{"compound": "bare bixbyite In2O3(111)", "system": "surface In atom (bonded to 5 O, and to N of the adsorbate; 1.0 Å below the adsorbate-free surface's top heavy atom; one of 2 alike) beside intact adsorbed HfCp(NMe2)3, coverage 0.56 per nm²", "method": "HSE06 ΔSCF on r2SCAN+rVV10 geometries", "remark": "its lab check passed, but had no case like this; its calibration, in a metal, may not carry over; at best metastable, as a reacted form is lower", "In 3d5/2 core ionization energy (relative to the vacuum level of the surface with no adsorbate, calibrated using one experimental peak) [eV]": 449.49}